Simulation summary

Crystal, Space group, Case, Functional, Remark, Result
ZnAl₂SiN₄, I4̄2m, -, LDA, -, volume 10 Å³/atom
Sc3Ga2Al2N7, R3m, -1.2% uniaxial strain along [11-20], PBEsol, doubtful, mean electron effective mass 0.37 m_e
C₂₈H₂₆Si₂, P1̄, -, r2SCAN+D3(BJ), doubtful: two programs disagree under rVV10, mean electron effective mass 3.19 m_e
GdCuF₆, R3̄m, -, r2SCAN0, -, largest spin moment on one atom 6.806 μB